[DD-RSH-CAM] Ba2O8Si2Ti in P4bm, No. 100, missing O atom, site 2a: 0 0 0.78 (remark: further charges may be stable): transition level below conduction band (+2/+1) = 3.60 eV, transition level below conduction band (+1/0) = 2.05 eV
[r2SCAN with HSE06 band edges] double perovskite barium indium niobate, La at the Ba position, growth conditions most conducive to defect formation (remark: further charges may be stable): formation energy with Fermi level in mid gap = -0.07 eV
[HSE06 + SOC] AsBiTe3 in P21/m, No. 11: undoped Seebeck coefficient (third, 900 K) = 4 μV/K
[r2SCAN + SOC] Co2Ga3Rh in P4/mmm, No. 123: magnetic anisotropy constant = 0.15 MJ/m³, magnetic anisotropy energy = 0.033 meV per magnetic atom
[r2SCAN + SOC] ZrFe5Al7 in Imm2: magnetic anisotropy constant = 0.44 MJ/m³, magnetic anisotropy energy = 0.10 meV per magnetic atom, magnetic anisotropy field = 1.7 T, magnetic hardness parameter = 1.15, bound on the energy product = 84 kJ/m³
[r2SCAN+rVV10 and r2SCAN] SiAsSe3 in R-3: hole polaron mass = 1.0 m_e
[r²SCAN] Al2CaIrRh in P4/nmm, No. 129, 193Ir Mössbauer spectroscopy: quadrupole splitting (Ir) = -0.60 mm/s, field gradient Vzz (Ir) = -3.87 ×10²¹ V/m², field gradient's asymmetry (Ir) = 0.00
[r2SCAN+rVV10 with HSE06 band edges] P3ScSr3 in P21/c, No. 14, missing Sc atom: transition level above valence band (+1/-2) = 1.28 eV, transition level below conduction band (+1/-2) = 1.07 eV, transition level above valence band (-2/-3) = 1.38 eV, transition level below conduction band (-2/-3) = 0.97 eV